compound, symmetry, system, method, remark, defect formation enthalpy ΔH_f [eV]
AlZn3Sr3, P-1, "neutral Sr vacancy (15-fold site), 28-atom cell, μ_i = μ_i(pure element)", OFR2, doubtful: it includes the strain energy of another functional's geometry, 2.19
AuGaSe2, P42/m, "neutral Ga vacancy, 32-atom cell, from the pure elements", HSE, doubtful: it includes the strain energy of another functional's geometry, 4.05
Nb3Ta2HfN6, P-6m2, "neutral N interstitial, 48-atom cell, μ_i = μ_i(pure element)", GGA-PBEsol, -, 4.15
InGa2As2Sb, Cm, "neutral H interstitial, 36-atom cell, from the pure elements", HSE, doubtful: it includes the strain energy of another functional's geometry, 1.93
Ti2Hf3C2N3, Imm2, "neutral Hf vacancy (site 3 of 3), 50-atom cell, μ_i = μ_i(pure element)", HSE, doubtful: it includes the strain energy of another functional's geometry, 4.15
Pt4S4Se3Te, Pm, "neutral S vacancy (site 3 of 4), 24-atom cell, μ_i = μ_i(pure element)", r²SCAN+D3(BJ), -, 2.16
Sr3Ga3Al2, P21/m, "neutral Sr interstitial, 32-atom cell, from the pure elements", PET-MAD-S 1.6 (machine-learned potential), -, 2.35
Ta2W4Mo, Cm, "neutral W vacancy (site 1 of 4), 28-atom cell, from the pure elements", r²SCAN, -, 4.40
Au4MgBa2Si3, P-4m2, "neutral Si vacancy (4-fold site), 40-atom cell, μ_i = μ_i(pure element)", r²SCAN, -, 1.01
Ni2FeMn, P4/mmm, "neutral H interstitial, 32-atom cell, μ_i = μ_i(pure element)", DFT-LDA, doubtful: it includes the strain energy of another functional's geometry, -0.42
In2Rh, I4/mcm, "neutral B interstitial, supercell size: 24 atoms, chemical potential limit: Rh-rich", PET-MAD-S 1.6 (machine-learned potential), doubtful, 2.06
Bi6LaCa, P4/mmm, "neutral Bi vacancy (next to 8 Bi and 4 La), 32-atom cell, μ_i = μ_i(pure element)", GGA-PBEsol, doubtful, 0.84
GaIn4As5, Cm, "neutral As vacancy (site 5 of 5), 30-atom cell, μ_i = μ_i(pure element)", r²SCAN, -, 2.66
Ga2Ti3N, P4_132, "neutral Ga vacancy, 24-atom cell, μ_i = μ_i(pure element)", HSE, doubtful: it includes the strain energy of another functional's geometry, 2.66
Ba2CaSnTe4, P2/m, "neutral Ca vacancy, 32-atom cell, from the pure elements", HSE, doubtful: it includes the strain energy of another functional's geometry, 5.92
AlBa2, I4/mmm, "neutral Al vacancy, supercell size: 27 atoms, chemical potential limit: Al-rich", PET-OMat-S (machine-learned potential), -, 0.50